ordered Zr0.25Ti0.75O2 (#21) by DFT-PBE → cell parameter a 5.448 Å, b-axis length 10.03 Å, c lattice constant 5.456 Å, density 4.042 g/cm^3, mean NN distance 1.956 Å, shortest Ti–neighbor distance in the first coordination shell 1.926 Å
copper cadmium sulfide CuCdS2 (#115), at 4 GPa by DFT-PBE → cell parameter a 3.901 Å, c lattice constant 5.376 Å, density 4.872 g/cm^3, mean NN distance 2.318 Å, shortest Cu–neighbor distance in the first coordination shell 2.261 Å, distance from copper to the furthest atom in its first coordination sphere 2.261 Å